At the HISS level, the (010) surface of AgCu9 (C2/m) (5.4 Å film) (remark: doubtful) shows an E_vac − E_F of 4.3 eV. At the HSE06 level, the (100) surface of BaPdSiGe2 (I4mm) (4.5 Å film) shows an E_vac − E_F of 3.5 eV. At the vdW-DF3-opt2 level, the (100) surface of MgY2Ga2 (P4/mbm) (11.0 Å film) shows an E_vac − E_F of 3.4 eV. At the HISS level, the Bi2CoLa4(100) surface (#139) (9.9 Å thick film) shows an E_vac − E_F of 2.9 eV.